| compound | system | functional | remark | result |
|---|---|---|---|---|
| a-In–Ga–Zn–O with cation ratio In:Ga:Zn = 2:3:1 | O atom (neighbours Ga at 1.85 Å (which has 4 O), In at 2.09 Å (5 O), In at 2.14 Å (4 O); 2.57 Å from the defect) at an O vacancy (charge +2; the missing O was bonded to 3 In; nearest metals In at 2.2 Å, In at 2.4 Å, In at 2.7 Å, Ga at 2.8 Å and Zn at 3.3 Å), 1 eV broadening applied, energy calibrant: measured ZnO peak | r2SCAN with half a core hole | not checked against measurements; a learned potential made the glass | peak cross-section of the O K-edge absorption (1st of 3 peaks) 0.88 Mb; peak cross-section of the O K-edge absorption (2nd of 3 peaks) 1.04 Mb; peak cross-section of the O K-edge absorption (3rd of 3 peaks) 0.78 Mb |
| a-In–Ga–Zn–O with cation ratio In:Ga:Zn = 10:1:1 | O atom (neighbours Zn at 1.88 Å (which has 3 O), In at 2.18 Å (5 O), In at 2.29 Å (6 O), In at 2.36 Å (6 O); 2.85 Å from the defect) at an O vacancy (charge +2; the missing O was bonded to 2 In and 1 Zn; nearest metals In at 2.4 Å, Zn at 2.5 Å, In at 2.6 Å, In at 3.3 Å and In at 3.6 Å), 1 eV broadening applied, energy calibrant: measured ZnO peak | r2SCAN with a full core hole | not checked against measurements; a learned potential made the glass; the structure isn't a minimum in HSE06; includes a lasting rearrangement of the glass | peak cross-section of the O K-edge absorption (1st of 2 peaks) 0.87 Mb; peak cross-section of the O K-edge absorption (2nd of 2 peaks) 0.90 Mb |
| low-density amorphous structure of InGaZnO4 at 5.24 grams per cubic centimetre | O atom (neighbours Zn at 1.85 Å (which has 3 O), Ga at 1.88 Å (4 O), Zn at 2.00 Å (4 O), Zn at 2.09 Å (4 O)), defect-free, quenched sample 5, rearranged to a lower-energy structure, broadened by 1 eV, energy axis aligned to the experimental ZnO peak | r2SCAN with half a core hole | not checked against measurements; a learned potential made the glass | peak cross-section of the O K-edge absorption (1st of 2 peaks) 1.25 Mb; peak cross-section of the O K-edge absorption (2nd of 2 peaks) 0.56 Mb |
| a-In–Ga–Zn–O with cation ratio In:Ga:Zn = 1:1:2 | O atom (neighbours Ga at 1.94 Å (which has 4 O), Zn at 2.00 Å (4 O), Zn at 2.02 Å (3 O), Zn at 2.04 Å (4 O); 2.5 Å from the defect) at an O vacancy (charge 0; the missing O was bonded to 2 In and 2 Zn; nearest metals Zn at 1.6 Å, In at 1.9 Å, In at 2.4 Å, Zn at 2.6 Å and Ga at 3.3 Å), 1 eV broadening applied, energy calibrant: measured ZnO peak | LAK with a full core hole on r2SCAN geometries | not checked against measurements; a learned potential made the glass | peak cross-section of the O K-edge absorption (1st of 2 peaks) 1.33 Mb; peak cross-section of the O K-edge absorption (2nd of 2 peaks) 0.43 Mb |
| non-crystalline In-Ga oxide of metal composition In:Ga = 1:2 | O atom (neighbours Ga at 1.85 Å (which has 4 O), Ga at 1.86 Å (4 O), Ga at 1.96 Å (5 O); 3.0 Å from the defect) at an O vacancy (charge +2; the missing O was bonded to 3 Ga; nearest metals Ga at 2.2 Å, Ga at 2.6 Å, Ga at 2.6 Å, Ga at 3.1 Å and Ga at 3.2 Å), 1 eV broadening applied, energy calibrant: measured ZnO peak | LAK with a full core hole on r2SCAN geometries | not checked against measurements; a learned potential made the glass; includes a lasting rearrangement of the glass | peak cross-section of the O K-edge absorption (1st of 2 peaks) 1.18 Mb; peak cross-section of the O K-edge absorption (2nd of 2 peaks) 0.54 Mb |
| non-crystalline Ga-Zn oxide of metal composition Ga:Zn = 2:1 | O atom (of a hydroxyl; neighbours Ga at 1.89 Å (which has 4 O), Ga at 1.89 Å (4 O); H at 1.048 Å; 1.05 Å from the defect) at interstitial H (charge +1; as a hydroxyl; nearest metals Ga at 2.2 Å, Ga at 2.3 Å, Ga at 2.6 Å, Ga at 2.8 Å and Ga at 3.4 Å), 1 eV broadening applied, energy calibrant: measured ZnO peak | r2SCAN with a full core hole | not checked against measurements; a learned potential made the glass | peak cross-section of the O K-edge absorption (1st of 2 peaks) 1.19 Mb; peak cross-section of the O K-edge absorption (2nd of 2 peaks) 1.20 Mb |
| a-In–Ga–Zn–O with cation ratio In:Ga:Zn = 3:1:2 | O atom (of a hydroxyl; neighbours In at 2.25 Å (which has 5 O), In at 2.27 Å (5 O), In at 2.51 Å (7 O); H at 0.979 Å; 0.98 Å from the defect) at interstitial H (charge +1; as a hydroxyl; nearest metals Zn at 2.5 Å, In at 2.5 Å, In at 2.8 Å, In at 2.9 Å and Ga at 2.9 Å), 1 eV broadening applied, energy calibrant: measured ZnO peak | r2SCAN with a full core hole | not checked against measurements; a learned potential made the glass | peak cross-section of the O K-edge absorption (1st of 2 peaks) 1.04 Mb; peak cross-section of the O K-edge absorption (2nd of 2 peaks) 1.04 Mb |
| glassy Ga2O3 | O atom (neighbours Ga at 1.80 Å (which has 4 O), Ga at 1.87 Å (4 O), Ga at 2.13 Å (6 O)), pristine, quenched model 8, 1 eV broadening, energies calibrated against the measured ZnO peak | r2SCAN with a full core hole | not checked against measurements; a learned potential made the glass | peak cross-section of the O K-edge absorption (1st of 2 peaks) 0.87 Mb; peak cross-section of the O K-edge absorption (2nd of 2 peaks) 1.03 Mb |
| non-crystalline Ga-Zn oxide of metal composition Ga:Zn = 1:5 | O atom (neighbours Zn at 1.87 Å (which has 4 O), Zn at 1.92 Å (5 O), Zn at 1.92 Å (4 O), Zn at 2.08 Å (5 O)), pristine, quenched model 4, 1 eV broadening, energies calibrated against the measured ZnO peak | LAK with a full core hole on r2SCAN geometries | not checked against measurements; a learned potential made the glass | peak cross-section of the O K-edge absorption (1st of 4 peaks) 1.06 Mb; peak cross-section of the O K-edge absorption (2nd of 4 peaks) 0.85 Mb; peak cross-section of the O K-edge absorption (3rd of 4 peaks) 0.51 Mb; peak cross-section of the O K-edge absorption (4th of 4 peaks) 0.51 Mb |
| non-crystalline Ga-Zn oxide of metal composition Ga:Zn = 1:2 | O atom (neighbours Ga at 1.81 Å (which has 4 O), Zn at 1.91 Å (4 O), Zn at 1.93 Å (4 O); 3.76 Å from the defect) at an O vacancy (charge 0; the missing O was bonded to 2 Ga and 1 Zn; nearest metals Ga at 1.6 Å, Ga at 1.6 Å, Zn at 2.9 Å, Zn at 3.4 Å and Zn at 3.4 Å), 1 eV broadening applied, energy calibrant: measured ZnO peak | LAK with a full core hole on r2SCAN geometries | not checked against measurements; a learned potential made the glass; includes a lasting rearrangement of the glass | peak cross-section of the O K-edge absorption (1st of 3 peaks) 1.00 Mb; peak cross-section of the O K-edge absorption (2nd of 3 peaks) 1.18 Mb; peak cross-section of the O K-edge absorption (3rd of 3 peaks) 0.42 Mb |
| non-crystalline In-Zn oxide of metal composition In:Zn = 1:5 | O atom (neighbours Zn at 2.04 Å (which has 4 O), Zn at 2.06 Å (4 O), Zn at 2.07 Å (4 O), In at 2.36 Å (6 O), In at 2.52 Å (6 O)), pristine, quenched model 5, 1 eV broadening, energies calibrated against the measured ZnO peak | r2SCAN with half a core hole | not checked against measurements; a learned potential made the glass | peak cross-section of the O K-edge absorption (1st of 2 peaks) 1.08 Mb; peak cross-section of the O K-edge absorption (2nd of 2 peaks) 1.31 Mb |
| amorphous Ga-Zn oxide (Ga:Zn = 1:1) | O atom (neighbours Ga at 1.81 Å (which has 4 O), Zn at 1.87 Å (4 O), Zn at 2.07 Å (5 O); 2.63 Å from the defect) at an O vacancy (charge +2; the missing O was bonded to 2 Ga and 2 Zn; nearest metals Ga at 2.2 Å, Zn at 2.4 Å, Zn at 2.5 Å, Ga at 2.6 Å and Ga at 3.2 Å), 1 eV broadening, energy scale calibrated to ZnO's measured peak | r2SCAN with a full core hole | not checked against measurements; a learned potential made the glass | peak cross-section of the O K-edge absorption (1st of 3 peaks) 1.02 Mb; peak cross-section of the O K-edge absorption (2nd of 3 peaks) 0.48 Mb; peak cross-section of the O K-edge absorption (3rd of 3 peaks) 0.43 Mb |